{"formula": "clean anatase TiO2(101) surface", "case": "ordered monolayer of the thiol C11H25NS (R-SH → RS* + H*, R = 11-aminoundecyl, H* on a surface anion), molecular coverage 2.58 nm⁻², 1 per periodic cell", "xc": "optB88-vdW on rev-vdW-DF2 geometries", "remark": "not checked against measurements; protons moved, so the layer isn't quite the equation's product", "reaction energy per molecule relative to the uncoated surface and gas-phase molecules (negative = favorable) [eV]": -2.20}
{"formula": "hydroxylated rutile SnO2(110), with 4.7 terminal OH and 4.7 bridging OH per nm²", "case": "ordered monolayer of the silanetriol C6H8O3Si (O-H* + R-Si(OH)3 → O-Si(OH)2R* + H2O, R = phenyl), 3.11 molecules per nm², 2 per cell", "xc": "optB88-vdW on rev-vdW-DF2 geometries", "remark": "not checked against measurements; sensitive to the slab's thickness; the silanes aren't cross-linked; includes a rearrangement of the surface", "reaction energy per molecule relative to the uncoated surface and gas-phase molecules (negative = favorable) [eV]": -0.95}
{"formula": "clean RuO2(110) surface", "case": "ordered monolayer of the thiol C4H10S (R-SH → RS* + H*, R = butyl, H* on a surface anion), molecular coverage 5.1 nm⁻², 2 per periodic cell", "xc": "BEEF-vdW on rev-vdW-DF2 geometries", "remark": "not checked against measurements; r2SCAN+rVV10's magnetism here may be an artefact; without spin, though the layer may be magnetic", "reaction energy per molecule relative to the uncoated surface and gas-phase molecules (negative = favorable) [eV]": -1.59}
{"formula": "bare Co(0001)", "case": "ordered monolayer of the thiol C6H5F9S (R-SH → RS* + ½ H2, R = 1H,1H,2H,2H-perfluorohexyl), 3.81 molecules per nm², 2 per cell", "xc": "r2SCAN+rVV10 on rev-vdW-DF2 geometries", "remark": "not checked against measurements", "reaction energy per molecule relative to the uncoated surface and gas-phase molecules (negative = favorable) [eV]": -2.24, "bare-substrate work function [eV]": 5.12}
{"formula": "Rh(111) (clean surface)", "case": "ordered monolayer of the thiol C6H6S (R-SH → RS* + ½ H2, R = phenyl), molecular coverage 4.6 nm⁻², 2 per periodic cell", "xc": "optB88-vdW on rev-vdW-DF2 geometries", "remark": "not checked against measurements", "reaction energy per molecule relative to the uncoated surface and gas-phase molecules (negative = favorable) [eV]": -2.08}
{"formula": "Ir(111) (clean surface)", "case": "ordered monolayer of the amine C8H19N (R-NH2 → RNH2*, R = octyl), molecular coverage 5.24 nm⁻², 1 per periodic cell", "xc": "r2SCAN+rVV10 on rev-vdW-DF2 geometries", "remark": "not checked against measurements; a thicker slab probably binds a little more strongly", "reaction energy per molecule relative to the uncoated surface and gas-phase molecules (negative = favorable) [eV]": -1.66}
{"formula": "bare WC(0001), ending in W", "case": "ordered monolayer of the thiol C8H18S (R-SH → RS* + ½ H2, R = octyl), 4.55 molecules per nm², 1 per cell", "xc": "rev-vdW-DF2", "remark": "not checked against measurements", "reaction energy per molecule relative to the uncoated surface and gas-phase molecules (negative = favorable) [eV]": -3.12, "reaction energy per unit area relative to the uncoated surface and gas-phase molecules (negative = favorable) [eV/nm²]": -14.2, "bare-substrate work function [eV]": 5.12}
{"formula": "Re(0001) (clean surface)", "case": "ordered monolayer of the thiol C6H6S (R-SH → RS* + ½ H2, R = phenyl), molecular coverage 3.81 nm⁻², 2 per periodic cell", "xc": "BEEF-vdW on rev-vdW-DF2 geometries", "remark": "not checked against measurements; a ring has leant over, and binds through its carbons", "reaction energy per molecule relative to the uncoated surface and gas-phase molecules (negative = favorable) [eV]": -1.74}
{"formula": "Ni(111) (clean surface)", "case": "ordered monolayer of the amine C18H39N (R-NH2 → RNH2*, R = octadecyl), molecular coverage 3.85 nm⁻², 1 per periodic cell", "xc": "optB88-vdW on rev-vdW-DF2 geometries", "remark": "not checked against measurements", "reaction energy per molecule relative to the uncoated surface and gas-phase molecules (negative = favorable) [eV]": -2.85}
{"formula": "bare Ta(110)", "case": "ordered monolayer of the phosphonic acid C6H2F5O3P (R-PO(OH)2 → RPO3H* + ½ H2, R = pentafluorophenyl), 4.35 molecules per nm², 2 per cell", "xc": "optB88-vdW on rev-vdW-DF2 geometries", "remark": "not checked against measurements", "reaction energy per molecule relative to the uncoated surface and gas-phase molecules (negative = favorable) [eV]": -3.64}
{"formula": "clean NiAl(110) surface", "case": "ordered monolayer of the thiol C7H8S (R-SH → RS* + ½ H2, R = benzyl), molecular coverage 3.46 nm⁻², 2 per periodic cell", "xc": "rev-vdW-DF2", "remark": "not checked against measurements", "reaction energy per molecule relative to the uncoated surface and gas-phase molecules (negative = favorable) [eV]": -1.56, "reaction energy per unit area relative to the uncoated surface and gas-phase molecules (negative = favorable) [eV/nm²]": -5.4, "bare-substrate work function [eV]": 4.89}
{"formula": "Al(111) (clean surface)", "case": "ordered monolayer of the sulfonic acid C6H6O3S (R-SO3H → RSO3* + ½ H2, R = phenyl), molecular coverage 3.63 nm⁻², 1 per periodic cell", "xc": "BEEF-vdW on rev-vdW-DF2 geometries", "remark": "not checked against measurements; a thicker slab binds a little more weakly", "reaction energy per molecule relative to the uncoated surface and gas-phase molecules (negative = favorable) [eV]": -2.04}
{"formula": "bare GeO2(110) in the rutile structure", "case": "ordered monolayer of the thiol C8H18S (R-SH → RS* + H*, R = octyl, H* on a surface anion), molecular coverage 2.8 nm⁻², 1 per periodic cell", "xc": "BEEF-vdW on rev-vdW-DF2 geometries", "remark": "not checked against measurements; sensitive to the slab's thickness", "reaction energy per molecule relative to the uncoated surface and gas-phase molecules (negative = favorable) [eV]": -1.61}
{"formula": "Nb(110) (clean surface)", "case": "ordered monolayer of the phosphonic acid C8H19O3P (R-PO(OH)2 → RPO3H* + ½ H2, R = octyl), molecular coverage 4.34 nm⁻², 1 per periodic cell", "xc": "r2SCAN+rVV10 on rev-vdW-DF2 geometries", "remark": "not checked against measurements", "reaction energy per molecule relative to the uncoated surface and gas-phase molecules (negative = favorable) [eV]": -3.93, "bare-substrate work function [eV]": 4.67}
{"formula": "clean RuAl(110) surface", "case": "ordered monolayer of the amine C10H6F17N (R-NH2 → RNH2*, R = 1H,1H,2H,2H-perfluorodecyl), molecular coverage 2.66 nm⁻², 1 per periodic cell", "xc": "rev-vdW-DF2", "remark": "not checked against measurements; r2SCAN+rVV10's magnetism here may be an artefact", "reaction energy per molecule relative to the uncoated surface and gas-phase molecules (negative = favorable) [eV]": -1.77, "reaction energy per unit area relative to the uncoated surface and gas-phase molecules (negative = favorable) [eV/nm²]": -4.7, "bare-substrate work function [eV]": 4.94}
{"formula": "bare θ-TaN(0001), ending in Ta", "case": "ordered monolayer of the amine C8H19N (R-NH2 → RNH2*, R = octyl), 3.84 molecules per nm², 2 per cell", "xc": "optB88-vdW on rev-vdW-DF2 geometries", "remark": "not checked against measurements; the uncoated surface has a lower, rebuilt form", "reaction energy per molecule relative to the uncoated surface and gas-phase molecules (negative = favorable) [eV]": -2.01}
{"formula": "Ag(111) (clean surface)", "case": "ordered monolayer of the alkyne C6H10 (R-C≡CH → RCC* + ½ H2, R = butyl), molecular coverage 3.97 nm⁻², 2 per periodic cell", "xc": "rev-vdW-DF2", "remark": "not checked against measurements", "reaction energy per molecule relative to the uncoated surface and gas-phase molecules (negative = favorable) [eV]": -0.36, "reaction energy per unit area relative to the uncoated surface and gas-phase molecules (negative = favorable) [eV/nm²]": -1.4, "bare-substrate work function [eV]": 4.78}
{"formula": "(111) face of Si with one Si–H bond per top-layer atom", "case": "ordered monolayer of the alkene C13H27N (Si-H* + R-CH=CH2 → Si-CH2CH2R*, R = 11-aminoundecyl), molecular coverage 3.13 nm⁻², 2 per periodic cell", "xc": "BEEF-vdW on rev-vdW-DF2 geometries", "remark": "not checked against measurements", "reaction energy per molecule relative to the uncoated surface and gas-phase molecules (negative = favorable) [eV]": -1.87}
{"formula": "HfO2(001) (monoclinic, clean surface)", "case": "ordered monolayer of the thiol C6HF5S (R-SH → RS* + H*, R = pentafluorophenyl, H* on a surface anion), molecular coverage 3.79 nm⁻², 2 per periodic cell", "xc": "r2SCAN+rVV10 on rev-vdW-DF2 geometries", "remark": "not checked against measurements; the surface may rebuild to a lower form", "reaction energy per molecule relative to the uncoated surface and gas-phase molecules (negative = favorable) [eV]": -2.10}
{"formula": "ZrO2(-111) (monoclinic), hydroxylated, 4.5 bridging OH·nm⁻²", "case": "ordered monolayer of the silanetriol C8H20O3Si (O-H* + R-Si(OH)3 → O-Si(OH)2R* + H2O, R = octyl), molecular coverage 2.25 nm⁻², 1 per periodic cell", "xc": "BEEF-vdW on rev-vdW-DF2 geometries", "remark": "not checked against measurements; the silanes aren't cross-linked; protons moved, so the layer isn't quite the equation's product; includes a rearrangement of the surface", "reaction energy per molecule relative to the uncoated surface and gas-phase molecules (negative = favorable) [eV]": -1.61}
{"formula": "bare CoSi2(111), ending in a Si-Co-Si trilayer", "case": "ordered monolayer of the amine C12H27N (R-NH2 → RNH2*, R = dodecyl), 3.28 molecules per nm², 2 per cell", "xc": "BEEF-vdW on rev-vdW-DF2 geometries", "remark": "not checked against measurements", "reaction energy per molecule relative to the uncoated surface and gas-phase molecules (negative = favorable) [eV]": -1.28, "bare-substrate work function [eV]": 5.37}
{"formula": "clean ZrN(100) surface", "case": "ordered monolayer of the phosphonic acid C8H19O3P (R-PO(OH)2 → RPO3H* + ½ H2, R = octyl), molecular coverage 3.18 nm⁻², 1 per periodic cell", "xc": "BEEF-vdW on rev-vdW-DF2 geometries", "remark": "not checked against measurements", "reaction energy per molecule relative to the uncoated surface and gas-phase molecules (negative = favorable) [eV]": -4.07, "bare-substrate work function [eV]": 2.71}
{"formula": "Cu(100) (clean surface)", "case": "ordered monolayer of the carboxylic acid C7HF5O2 (R-COOH → RCOO* + ½ H2, R = pentafluorophenyl), molecular coverage 3.94 nm⁻², 2 per periodic cell", "xc": "optB88-vdW on rev-vdW-DF2 geometries", "remark": "not checked against measurements", "reaction energy per molecule relative to the uncoated surface and gas-phase molecules (negative = favorable) [eV]": -1.70}
{"formula": "Ru(0001) (clean surface)", "case": "ordered monolayer of the carboxylic acid C12H22O2 (R-COOH → RCOO* + ½ H2, R = undec-10-enyl), molecular coverage 3.97 nm⁻², 1 per periodic cell", "xc": "rev-vdW-DF2", "remark": "not checked against measurements", "reaction energy per molecule relative to the uncoated surface and gas-phase molecules (negative = favorable) [eV]": -2.10, "reaction energy per unit area relative to the uncoated surface and gas-phase molecules (negative = favorable) [eV/nm²]": -8.3, "bare-substrate work function [eV]": 5.34}